* amorphous SnO2, reaction Sn-O + H2O → Sn-OH + H-O of one molecule with one Sn-O bond, at one 2.05 Å bond picked as typical, with the attacked Sn bonded to 6 O, and the leaving O to 3 Sn at angles of 102° and 130° to the bond, in the product: r2SCAN+rVV10 (remark: a learned potential made the glass; other bonds change too; the attacked bond doesn't fully break) q_Bader(attacked Sn) 2.59 e, partial charge (Bader) on the leaving O -1.31 e, atoms-in-molecules (AIM) net charge of the molecule's oxygen -1.30 e, Bader effective charge of the H atom that undergoes transfer 0.66 e